{"compound": "glassy Ta2O5", "system": "reaction Ta-O + HCl → Ta-Cl + H-O of one molecule with one Ta-O bond, at one 1.89 Å bond picked for a low transition state, with the attacked Ta bonded to 5 O, and the leaving O to 2 Ta at an angle of 160° to the bond, at the transition state", "method": "r2SCAN+rVV10", "remark": "a learned potential made the glass; the attacked bond doesn't fully break; a higher saddle may lie on the way", "Ta–O distance (attacked atom to leaving atom) [Å]": 1.98, "Ta–Cl distance (attacked atom to the molecule's Cl) [Å]": 2.94, "distance between the attacking molecule's chlorine and the transferring hydrogen [Å]": 1.53, "interatomic distance between the departing O and the migrating H [Å]": 1.19}